First-principles data

r²SCAN predicts that the Sn$_{2}$InSe$_{4}$ (110) surface (I$\bar{4}$2d, no. 122) (d$_{slab}$ = 3.5 Å) has a surface formation energy of 0.4 J/m^2.
GGA-PBEsol predicts that the Co$_{3}$Fe$_{2}$Mn$_{2}$ (001) surface (I4/mmm, no. 139) (d$_{slab}$ = 9.9 Å) has a density of states within about 0.2 eV of the Fermi energy of 0.882 states/eV per atom, a spin polarisation near the Fermi level of -45.58 % and a maximum local spin moment of 3.613 μB.
HSE gives a neutral O interstitial in InZr$_{2}$ScN (P4/mmm, no. 123) (supercell of 30 atoms) a density of states within about 0.4 eV of the Fermi energy of 0.458 states/eV per atom.
LDA predicts that a (100) film of MoCo2Pt (about 7 Å thick, with Ir for the outermost Co) has a total magnetic moment per atom of 0.2 Bohr magnetons per atom.